Br5 Cs1 In1 Rb1 (Pmmm)
functional: PET-MAD-S 1.6 (machine-learned potential)
remark: doubtful: the cell and its end members may not have kept one structure
ΔE_mix vs. P4/mmm Cs2InBr5 and P4/mmm Rb2InBr5: 0.061 meV/atom